- Tl2GeF4 (Fmm2): r²SCAN ⟨V_Bader⟩(Tl) 31.0 Å³, ⟨V_Bader⟩(Ge) 19.5 Å³, ⟨V_Bader⟩(F) 15.8 Å³